Computed values

Na₂CdSiSe₄ (I4̄, tetragonal) by OFR2 → me* 0.24 m_e
SrPtZn (P4/nmm), (100) surface, 10.8 Å film by rev-vdW-DF2 → electronic density of states near the Fermi level (within about 0.2 eV) 0.374 states/eV per atom
Sc₃Ir₂Co (101̄0) (P3̄m1, trigonal), 7.7 Å thick by HSE06 hybrid DFT → net magnetic moment μ 0.23 Bohr magnetons per atom
NiSe, (0001) film, about 8 Å thick, with sulfur in place of the outermost selenium by r2SCAN meta-GGA → vacuum work function 5.24 eV
Ba₃FeTa₂O₉ (P3̄m1, trigonal), neutral barium vacancy defect (Vac_Ba) (site 1 of 2), supercell size: 30 atoms, reference: pure elements by DFT (PBEsol) → defect formation energy 5.15 eV
MgAuZn₂ (100) (I4/mmm, tetragonal), 6.0 Å thick by vdW-DF2 → vacuum work function 3.81 eV
Ca2CuO3 (Immm), P substituting for O (next to 2 Cu), 1 in 15 by r2SCAN meta-GGA → unit-cell edge length a 3.413 Å, lattice constant b 3.933 Å, unit cell dimension c 12.04 Å, average bond length at the dopant site (2 nearest neighbors) 2.196 Å, per-atom volume change ΔV/V0 7.973 %
In₃Ga₂As₂Sb₃ (C2, monoclinic), nitrogen on the arsenic site (N_As) (next to 4 In), substituted fraction x = 1/6 by r2SCAN meta-GGA → unit-cell edge length a 6.114 Å, lattice constant b 30.82 Å, unit cell dimension c 4.320 Å, average bond length at the dopant site (4 nearest neighbors) 2.242 Å, per-atom volume change ΔV/V0 -3.853 %
Zn2Si3O8 (C2/m), neutral Si-on-Zn antisite, 26-atom cell by HSE06 hybrid DFT (remark: doubtful) → calculated widest band gap in the vicinity of the Fermi level 2.792 eV
MgZn₅S₃Te₃ (P3m1, trigonal), selenium on the sulfur site (Se_S) (next to 4 Zn), substituted fraction x = 1/9 by r2SCAN meta-GGA → substitutional energy 0.04 eV
Ag₄TeO₄S (P2₁3, cubic), selenium on the sulfur site (Se_S), substituted fraction x = 1/4 by r2SCAN+rVV10 → substitutional energy 3.33 eV
MnIrCoAl (110) (F4̄3m, cubic), 8.3 Å thick by r2SCAN meta-GGA → electronic density of states near the Fermi level (within about 0.2 eV) 0.604 states/eV per atom, spin polarization near EF -1.26 %, maximum site-projected spin moment 3.871 μB
BaMgPt₂Al (I4̄m2, tetragonal) by r2SCAN meta-GGA → electronic density of states near the Fermi level (within about 0.4 eV) 0.429 states/eV per atom
Ge2Si3C5, sheet by HSE06 hybrid DFT → electronic density of states near the Fermi level (within about 0.4 eV) 0.084 states/eV per atom
Co₂WSi₂ (I4/mmm, tetragonal), molybdenum on the tungsten site (Mo_W), substituted fraction x = 1/5 by r2SCAN meta-GGA → electronic density of states near the Fermi level (within about 0.4 eV) 0.654 states/eV per atom
CaMg₂CdTe₄ (I4/mmm, tetragonal) by DFT (PBEsol) → D_calc 5.325 g/cc, average nearest-neighbor distance ⟨dNN⟩ 2.971 Å, unit-cell edge length a 6.076 Å, unit cell dimension c 12.02 Å, mean interatomic distance between tellurium and its 6 nearest neighbouring atoms 3.028 Å